Computed values

Compound  Space group  Case  Theory  Remark  Result
adsorbed Cl atom on the Si-terminated (011) surface of IrSi (cell axes b < a < c) carrying 12.7 preadsorbed F per nm²  -  1.57 nm² cell  r2SCAN+rVV10//rev-vdW-DF2  the same calculation in rev-vdW-DF2 missed its lab check on clean surfaces; the surface itself rearranges; the layer rearranges into a lower form than its reference; an adsorbed state may be short-lived; the search may have missed a lower arrangement of the layer; may include a further rebuilding of the surface; the layer is metastable  adsorption energy E<sub>ads</sub> (negative = bound) -2.41 eV; weakening of adsorption relative to the clean surface (positive if weaker) 1.39 eV
Pbcn-phase Hf<sub>0.5</sub>Zr<sub>0.5</sub>O<sub>2</sub> supercell with substitutional doping of 3.12 Y per 100 cations and 1.56 F per 100 anions  -  stress-free, one quasi-random Zr16Hf15YO63F cell  HSE06 on r2SCAN+rVV10 geometries  not checked against measurements  energy difference from the polar Pca2_1 phase, E − E(Pca2_1) 27.9 meV per formula unit
SiH<sub>2</sub>I<sub>2</sub> on the (111) face of fluorinated bixbyite Y<sub>2</sub>O<sub>3</sub> with 3.1 bridging F/nm²  -  coverage 0.52 per nm², intact  r2SCAN+rVV10  not checked against measurements; at best metastable, as a reacted form is lower in r2SCAN+rVV10  adsorption energy (negative if bound) -1.58 eV
V_Si near the interface of SiO<sub>2</sub> on the 4H polytype of SiC, (1-100) face  -  2.1 Å into the 4H-SiC from interface 2, at a site bonded to 4 C  HSE06  one site in one model; the defect moves or rebonds away from this site; includes a wider rearrangement of the stack; this method missed its lab check  ε(+2/+1) − E<sub>VBM</sub>, 4H-SiC 1.16 eV; +2/+1 ionization level below the CBM of 4H-SiC 1.98 eV; ε(+2/+1) − E<sub>VBM</sub>, a-SiO<sub>2</sub> 3.65 eV; (+2/+1) charge transition level below the CBM of amorphous SiO<sub>2</sub> 3.82 eV; ε(+1/0) − E<sub>VBM</sub>, 4H-SiC 2.48 eV; +1/0 ionization level below the CBM of 4H-SiC 0.65 eV
hydroxylated m-HfO<sub>2</sub>(-111) with 2.3 terminal and 2.3 bridging OH groups per nm²  -  band of the antisymmetric C-F stretch of CF bonded to C and two F (the higher in wavenumber of 2 such; one mode per cell) at the reacting site after the step OH* + CF3COOH → O2CCF3* + H2O, 1.3 nm² cell  PBEsol  not checked against measurements; the product may have lower forms  absolute IR intensity A per cell (E-field perpendicular to the surface) 120 km/mol
gaseous FeCp(OH)  -  name: (cyclopentadienyl)(hydroxo)iron  CCSD(T)//ωB97X-D3(BJ)  not checked against measurements; a ground state's spin is unsure  IE_ad 7.93 eV
NiAl (nickel monoaluminide)  Pm-3m, No. 221  randomly distributed substitutional S on Al sites, 6.1 per 100 lattice sites, or 12% of the Al sites  PBEsol  many defects may have changed form on relaxing; not fully relaxed  atomic RMSD from ideal lattice sites 0.18 Å; peak principal strain w.r.t. the perfect crystal of equal volume, any cell, error up to 2 percentage points 0.4 %
oxygen vacancy near the Al<sub>2</sub>O<sub>3</sub>/GaN(0001) interface  -  1.1 Å into the amorphous Al2O3 from interface 2, the N face, (000-1), of GaN against Al2O3  HISS  one site in one model; the defect moves or rebonds away from this site; a lower structure may be missing; the same calculation in HSE06 missed its lab check  trap energy E<sub>T</sub> − E<sub>V</sub> for the +2/0 transition, with respect to the GaN valence band 3.60 eV
RhO adsorbed on Rh(100)  -  -  rev-vdW-DF2  -  net Bader charge of the adsorbate -0.50 e; adsorption-induced work function shift Δφ for a surface area of 1.16 nm² per adsorbate -0.16 eV; top harmonic vibrational frequency of the adsorbed species 490 cm^-1
bare a-Al<sub>2</sub>O<sub>3</sub>  -  surface O atom (bonded to 2 Al, and to Si of the adsorbate; 0.2 Å above the adsorbate-free surface's top heavy atom) beside reacted SiMe3(NMe2) (split into C4H12NSi (on Al and O) and CH3 (on Al)), coverage 0.90 per nm²  r2SCAN ΔSCF on r2SCAN+rVV10 geometries  its lab check passed, but had no case like this; one small patch, and a learned potential made the glass; other products may be lower  O 1s core-level binding energy (CLBE, from the surface's pre-adsorption vacuum level, aligned to one measured peak) 537.60 eV; O 1s binding energy shift relative to the substrate peak 0.73 eV; O 1s initial-state shift vs. the substrate line 0.67 eV; final-state component of the O 1s CLS (referenced to the substrate line) 0.06 eV
reaction Ru(PhEt)(chd)* + O* → Ru(chd)* + cyclo[C(CH2CH3)CH(O)CHCHCHCH]* on Ru(10-11)  -  PhEt: ethylbenzene, chd: 1,3-cyclohexadiene  optB88-vdW//rev-vdW-DF2  this method puts whole depositions too far uphill; an adsorbed state has a lower form, perhaps behind a barrier; an adsorbate's ring lies on the surface, and has nearly left its metal  energy of reaction with all species adsorbed separately -1.85 eV
reactant complex of the gas-phase ligand exchange Rh(Me-amd)(CO)2 + SiH2Cl2 → RhCl(CO)2 + SiH2ClN(C(CH3)(NCH3))(CH3)  -  singlet; Me-amd: N,N'-dimethylacetamidinate  ωB97X-D3(BJ)  -  d(Si–N) for the bond formed by the reaction 2.69 Å; bond order (Mayer) of the Si–N bond formed on going from reactants to products 0.11